Ti2Co3Al (space group P4/mmm), -2.25% biaxial strain in the (001) plane / DFT (LDA) (remark: doubtful) / cell volume per atom 11.8 Å3/atom
CoPt6Sn (space group P4/mmm) / DFT (r2SCAN) / cell volume per atom 15.5 Å3/atom